Simulation summary

Ac2NiMnO6 (R-3, rhombohedral), transition: Curie by PBE+U linear response, Monte Carlo -> T_C (linear response) 383 K
AcSn2Br7 (P2_1/m, monoclinic) by r2SCAN+rVV10 -> heat of formation -1.43 eV/atom
vanadium hemicarbide (Pnma, orthorhombic) by r2SCAN -> D_calc 5.85 g/cm³, decomposition energy (negative if stable) -63 meV per atom, cohesive energy (E_coh) 6.22 eV/atom, DOS at E_F 0.27 per eV per atom [observed: V2C (hexagonal, P63/mmc): density = 5.75 g/cm³ (theoretical (fully dense))]
Cu2ZnBr4 (I-42m, tetragonal) by HSE06 -> heat of formation -0.75 eV/atom